First-principles data

[r²SCAN] Σ11(113) copper grain boundary containing interstitial carbon at position 1 in a 3-fold supercell: excess volume = 0.234 Å, specific resistance = 0.445 fΩ m²
[r²SCAN] Σ13(134) GB in Mo with O_i (site 1) + O_i (site 3): excess volume = 0.622 Å, specific resistance = 1.264 fΩ m²
[r²SCAN] a (11-22) grain boundary in Ru: excess volume = 0.133 Å, specific resistance = 0.403 fΩ m²
[r²SCAN] Ru (20-21) grain boundary with C at interstitial site 1: excess volume = 0.301 Å, specific resistance = 0.562 fΩ m²